Simulation summary

CSi (#194) by PBE+D3(BJ) -> formation energy per atom 0.30 eV/atom [observed: CSi (β, cubic, F-43m): formation enthalpy -65.3 kJ/mol (298 K)]
Al₃As₂P (#44), keeping the Ga₃PAs₂ lattice by PBEsol (remark: doubtful) -> electron effective mass 0.31 m_e
As₂Ga₃Sb (#119) by LDA -> bulk modulus K 65 GPa
MnO₄PtRb₃ (#63) by PBE+U -> magnetic moment 0.00 Bohr magnetons per atom
Ca₂F₁₂TaY (#21) by BLYP -> theoretical E_gap 4.56 eV
NaBiS2 (R-3m) by rev-vdW-DF2 -> formation energy per atom -0.87 eV/atom
Bi₃Ga₂In₂P (#25), keeping the In₂Al₂PBi₃ lattice by PBEsol -> average nearest-neighbor distance ⟨d_NN⟩ 2.619 Å, average distance from the Ga site to its first coordination shell 2.401 Å
elpasolite Cl₆Cs₂LaLi by PBEsol -> mass density 3.498 g cm⁻³, average nearest-neighbor distance ⟨d_NN⟩ 2.809 Å, cell parameter a 10.58 Å, mean La-site bond distance (CN = 6) 2.740 Å [observed: a = 10.724 Å (elpasolite (cubic K2NaAlF6 type), powder X-ray diffraction); Cl6Cs2LaLi (elpasolite, Fm-3m): density 3.3 g/cm³ (single crystal, Ce-doped)]